DFT results

compound & space group & case & method & result \\
\hline
ScAgSe$_2$ & P$\bar{3}$m1, No. 164 & biaxial ε$_∥$ = +1.5%, (0001) plane & B3LYP & computed bandgap energy 1.81 eV \\
GaAlSb$_2$ & R$\bar{3}$m, No. 166 & - & PBE+D3(BJ) & computed bandgap energy 0.00 eV \\
WGeSi & I4mm, No. 107 & - & AM05 & formation energy -0.22 eV atom⁻¹ \\
delafossite CuScO2 & R-3m & - & PBEsol & second-order elastic constant C$_{33}$ 396.6 GPa; second-order elastic constant C$_{44}$ 19.47 GPa; polycrystalline Poisson's ratio ν (Hill average) 0.357; speed of sound (longitudinal, polycrystalline) 6.752 km s⁻¹; transverse acoustic velocity v$_T$ in polycrystalline form 3.180 km s⁻¹; Debye temperature Θ$_D$ from the average sound velocity 458.8 K \\